{"compound": "Zn2SnO4 (P4122) doped with 1.5×10^21 cm^-3 Ti on Zn sites (6.25% substitution)", "system": "dopants: neutral and periodic, site neighbors: 6 O, lattice: undoped r2SCAN, site symmetry: 2, SOC: off", "method": "TASK on r2SCAN geometries", "remark": "not checked against measurements", "proportion of the CBM wavefunction residing on Ti [%]": 1.9, "spin splitting at the bottom of the conduction band (E_minority − E_majority) [eV]": 0.041}